DFT results

Crystal	Space group	System	Theory	Remark	Result
ferroelectric orthorhombic hafnium oxide	-	nearest-neighbor H_i–La_Hf pair, charge -2, C1 symmetry, local vibrational mode: the 3rd highest of 3	r2SCAN meta-GGA	-	fraction of the mode's kinetic energy localized on the defect's H atom 0.93; fraction of the mode's kinetic energy on one O atom 2.21 Å from the defect H atom 0.03
cubic diamond (carbon)	-	nearest-neighbor H_i–C_i pair, charge 0, Cs symmetry, local vibrational mode: the 6th highest of 7, an asymmetric C-C-C stretch	r2SCAN meta-GGA	-	fraction of the mode's kinetic energy localized on the defect's C atom 0.48; fractional contribution to the mode kinetic energy from one C neighbor 1.43 Å from the defect's C 0.26; fractional contribution to the mode kinetic energy from one C neighbor 1.44 Å from the defect's C 0.20; fraction of the mode's kinetic energy localized on the defect's H atom 0.02; vibration angle of the defect's C atom from a ⟨110⟩ direction 1 deg
zinc-blende indium phosphide	F-43m, #216	nearest-neighbor P_In–Mg_In pair, charge 0, C1 symmetry, local vibrational mode: the 12th highest of 12 found about its light atoms, in a phonon gap	r2SCAN meta-GGA	further local modes may be missing	fraction of the mode's kinetic energy localized on the defect's P atom 0.22; fractional contribution to the mode kinetic energy from one P neighbor 2.31 Å from the defect's P 0.20; fractional contribution to the mode kinetic energy from one P neighbor 2.30 Å from the defect's P 0.13; largest single-atom fractional contribution to the kinetic energy of the mode among 3 nearby indium atoms 0.07; fractional contribution of a nearby indium atom to the kinetic energy of the mode (2nd highest of 3 such contributions) 0.07; fraction of the mode's kinetic energy on a nearby In atom (3rd largest contribution among 3 such atoms) 0.06
corundum (alumina)	-	nearest-neighbor Cl_O–C_Al pair, charge +1, C1 symmetry, local vibrational mode: the 2nd highest of 3	r2SCAN meta-GGA	-	fraction of the mode's kinetic energy localized on the defect's C atom 0.63; fraction of the mode's kinetic energy on one O atom 1.42 Å from the defect C atom 0.13; fraction of the mode's kinetic energy on one O atom 1.41 Å from the defect C atom 0.09; fraction of the mode's kinetic energy on one O atom 1.36 Å from the defect C atom 0.02; inclination to the c axis of the motion of the carbon atom in the defect 31 deg
4H-silicon carbide	-	nearest-neighbor Mg_Si–As_Si pair, 4H polytype, charge -1, C1 symmetry, local vibrational mode: the 3rd highest of 5, mostly of atoms other than the defect's Mg, in a phonon gap	r2SCAN meta-GGA	the structure may be metastable in r2SCAN	fraction of the mode's kinetic energy on a C atom 2.09 Å from the defect's Mg atom 0.36; fraction of the mode's kinetic energy on a C atom 2.07 Å from the defect's Mg atom 0.17; fraction of the mode's kinetic energy localized on the defect's Mg atom 0.02
cubic cadmium telluride	-	nearest-neighbor H_i–In_Cd pair, charge 0, C3v symmetry, local vibrational mode: the 2nd highest of 3, a bend or wag of H across its bond to In, 2-fold degenerate	r2SCAN meta-GGA	-	fraction of the mode's kinetic energy localized on the defect's H atom 0.99
rock-salt magnesium oxide	-	nearest-neighbor Ti_Mg–B_Mg pair, charge +1, C1 symmetry, local vibrational mode: the 2nd highest of 4	r2SCAN meta-GGA	-	fraction of the mode's kinetic energy localized on the defect's B atom 0.74; fraction of the mode's kinetic energy on an O atom 1.41 Å from the defect's B (larger fraction of 2 such atoms) 0.12; fractional contribution to the mode's kinetic energy from the smaller contributor of 2 oxygen atoms 1.41 Å from the defect's boron 0.11; vibration angle of the defect's B atom from a ⟨110⟩ direction 1 deg
2H-WSe2	P63/mmc	Mo on W's site next to P on Se's site, 2H polytype, at the measured lattice, charge -1, Cs symmetry, local vibrational mode: the highest of 4	r2SCAN meta-GGA	-	fraction of the mode's kinetic energy localized on the defect's P atom 0.81; fraction of the mode's kinetic energy on a Mo atom 2.44 Å from the defect's P atom 0.10; greater of the fractional contributions to the mode kinetic energy from the 2 W neighbours 2.43 Å away from the P of the defect 0.03; kinetic energy fraction of the mode localized on the smaller contributor of the 2 W neighbors at 2.43 Å from the defect P 0.03; inclination to the c axis of the motion of the phosphorus atom in the defect 1 deg